Calculations on Mn4NiPd5Cu2 (I4/mmm) with r2SCAN yield a mean atomic volume of 14.0 A^3/atom.
Calculations on a S<sub>F</sub> center in ordered Hf<sub>0.5</sub>Ti<sub>0.5</sub>F<sub>3</sub> (Fm-3m, cubic) (1/24 substitution) with r2SCAN yield an a of 8.069 Å, an average distance from the dopant site to its 2 nearest neighbors of 2.366 Å and a relative change in volume per atom of -4.163 %.
With MACE-MPA-0 (machine-learned potential), we obtain for InGa<sub>5</sub>TeSe<sub>2</sub>S<sub>3</sub> (Cm, monoclinic) (remark: doubtful: it includes the strain energy of another functional's geometry) a mixing energy relative to InGa<sub>5</sub>TeSe<sub>5</sub> and InGa<sub>5</sub>TeS<sub>5</sub> in the Cm structure of 8.202 meV atom⁻¹.
With HSE06, we obtain for the (100) face of CoPt<sub>3</sub>Ni<sub>2</sub> (C2/m, monoclinic) (19.4 Å thick) (remark: doubtful: it includes the strain energy of another functional's geometry) a surface energy γ of 1.16 J/m^2.
With r²SCAN+D3(BJ)-ATM, we obtain for a Ta<sub>Mo</sub>[0] center (site 3 of 5) in TaMo<sub>10</sub> (C2/m, monoclinic) (cell size N<sub>atoms</sub> = 33) an electronic DOS in a window of about ±0.4 eV centered on the Fermi energy of 0.515 states/eV per atom.
With PBEsol, we obtain for the (100) surface of Fe2MnGeN (I4/mcm) (5.1 Å film) (remark: not the ground state) a surface energy γ of 1.88 J/m^2.
Calculations on a Nb<sub>Ta</sub> center (site 2 of 2) in TaIr (Pmma, orthorhombic) (4.17% Nb substitution) with r2SCAN (remark: doubtful: the cells may differ in a second way, such as a distortion that only some of them made, so their differences needn't come from the stated change) yield an a of 13.80 Å, a unit-cell edge length b of 2.872 Å, a c-axis length of 4.815 Å, an average distance from the dopant site to its 12 nearest neighbors of 2.842 Å and a relative change in volume per atom of 0.260 %.
Calculations on the (001) surface of monoclinic wolframite-type CuWO4 (P2/c) (10.0 Å film) with r2SCAN (remark: not the ground state) yield an electron affinity of 6.77 eV.
Calculations on the (110) face of L-Mg<sub>2</sub>NF (7.4 Å thick) with HSE06 yield an electron affinity of 3.03 eV.
With r2SCAN, we obtain for the (101) face of Sc<sub>3</sub>Mo<sub>4</sub> (I4/mmm, tetragonal) (9.4 Å thick) an electronic DOS in a window of about ±0.2 eV centered on the Fermi energy of 1.168 states/eV per atom.
With PET-OMat-S (machine-learned potential), we obtain for PtAuAg<sub>2</sub> (R-3m, rhombohedral) a VRH shear modulus G of 35.33 GPa, a polycrystalline Young's modulus (Hill) of 97.40 GPa, an elastic stiffness c11 of 206.4 GPa, an elastic stiffness c12 of 112.2 GPa, an elastic stiffness c13 of 93.02 GPa and an elastic stiffness c33 of 193.8 GPa.
With HSE06, we obtain for a Ni<sub>Co</sub> center in Cr<sub>2</sub>CoGaO<sub>6</sub> (R3, rhombohedral) (14.3% Ni substitution) (remark: doubtful) a theoretical largest E<sub>g</sub> near the Fermi energy of 1.449 eV, a theoretical energy gap between occupied and unoccupied states of 1.297 eV, a net spin magnetisation per cell of 39 μB and a highest spin moment of any atom of 2.882 μB.
With TASK, we obtain for a Cr<sub>Zn</sub> center in sphalerite (zinc sulfide) (1/16 substitution) a net spin magnetisation per cell of 4.003 μB and a highest spin moment of any atom of 3.854 μB.
Calculations on ordered In<sub>0.25</sub>Al<sub>0.75</sub>P (Pc, monoclinic) with HSE06 yield a theoretical largest E<sub>g</sub> near the Fermi energy of 2.564 eV and a theoretical energy gap between occupied and unoccupied states of 2.564 eV.
Calculations on a Cu<sub>Mg</sub> center in Mg<sub>2</sub>PdZn<sub>5</sub> (I4/mmm, tetragonal) (1/8 substitution) with r²SCAN+rVV10 (remark: doubtful: the k-mesh, or the interpolation on it, may be too coarse) yield an electronic DOS in a window of about ±0.4 eV centered on the Fermi energy of 0.254 states/eV per atom.
Calculations on a (111) film of Ti6Al2C (about 14 Å thick (on the ordered crystal's own axes)) with PBEsol+DMFT yield a largest local d moment surviving at long times in the paramagnet of 0.340 μB and a maximum equal-time d-shell moment of 1.644 μB.
With rMS-RPBEl, we obtain for the (10-10) surface of Pd6Ge2As (P-62m) (11.9 Å film) an electronic DOS in a window of about ±0.2 eV centered on the Fermi energy of 0.293 states/eV per atom.
With r²SCAN+SOC, we obtain for the (10-10) face of Nb<sub>2</sub>IrAl<sub>3</sub> (P6<sub>3</sub>/mmc, hexagonal) (13.4 Å thick) a surface energy γ of 1.93 J/m^2.
With PBEsol, we obtain for CdIn<sub>4</sub>Sn<sub>4</sub> (Cm, monoclinic) a ΔH<sub>f</sub> of 0.02 eV/atom.
With r²SCAN+D3(BJ), we obtain for a neutral Se vacancy (site 2 of 7) in Hf4SSe7 (P3m1) (36-atom cell, from the pure elements) a formation energy of 4.17 eV.
With HSE12s, we obtain for the (100) face of Ti<sub>2</sub>Si (I4/mcm, tetragonal) (6.1 Å thick) a theoretical band gap E<sub>g</sub> of 0.00 eV.
With HISS, we obtain for a neutral O interstitial in ScPd6Sn2 (P-62m) (27-atom cell) an electronic DOS in a window of about ±0.4 eV centered on the Fermi energy of 0.238 states/eV per atom.
Calculations on a Mg<sub>Tl</sub> center in ScTlIn<sub>2</sub>Cl<sub>6</sub> (R3, rhombohedral) (1/4 substitution) with AM05+U yield a net spin magnetisation per cell of 1 μB and a highest spin moment of any atom of 0.184 μB.
Calculations on a v<sub>Ir</sub>[0] center in IrZnGa<sub>4</sub> (I4/mcm, tetragonal) (cell size N<sub>atoms</sub> = 24) with HSEsol+SOC yield an electronic DOS in a window of about ±0.4 eV centered on the Fermi energy of 0.330 states/eV per atom.
With r2SCAN, we obtain for the (100) face of CaIrB (C2/m, monoclinic) (7.0 Å thick) an average nearest-neighbour interatomic distance of 2.310 Å, a film thickness t from the outermost nuclear positions of 5.516 Å and a smallest interatomic separation of 1.964 Å.
With r2SCAN, we obtain for a v<sub>Ti</sub>[0] center (site 3 of 3) in Zr<sub>2</sub>Ti<sub>3</sub>CrN<sub>6</sub> (Amm2, orthorhombic) (cell size N<sub>atoms</sub> = 24) an electronic DOS in a window of about ±0.4 eV centered on the Fermi energy of 0.302 states/eV per atom, a spin polarization near E<sub>F</sub> of 6.32 %, a net spin magnetisation per cell of 5.16 μB and a highest spin moment of any atom of 2.736 μB.
Calculations on ordered Cs<sub>2</sub>As<sub>0.5</sub>P<sub>2.5</sub> (Cm, monoclinic) with PET-OMat-S (machine-learned potential) yield a bulk elastic modulus of 13 GPa.
With MACE-MPA-0 (machine-learned potential), we obtain for Mg<sub>2</sub>TaPt<sub>3</sub> (P4/mmm, tetragonal) a ΔH<sub>f</sub> of -0.80 eV/atom.
Calculations on the (001) face of ScAsSe (Pnma, orthorhombic) (13.6 Å thick) with HISS yield an electron affinity of 4.43 eV.
Calculations on the (11-20) face of CaZnSi (P6<sub>3</sub>/mmc, hexagonal) (6.3 Å thick) with r²SCAN+rVV10 yield a vacuum work function of 4.13 eV.
With r²SCAN+rVV10, we obtain for Fe substituting for Co in Co4B6O13 (I-43m) (1 in 8) (remark: not the ground state; doubtful: the run may have ended in a false, metastable or unconverged electronic or spin state) a substitutional energy of 0.14 eV.
Calculations on a W<sub>Mo</sub>[0] center in Sn<sub>2</sub>WMo<sub>2</sub>S<sub>10</sub> (P1, triclinic) (cell size N<sub>atoms</sub> = 30) with HSE06 yield a theoretical largest E<sub>g</sub> near the Fermi energy of 0.758 eV and a theoretical energy gap between occupied and unoccupied states of 0.758 eV.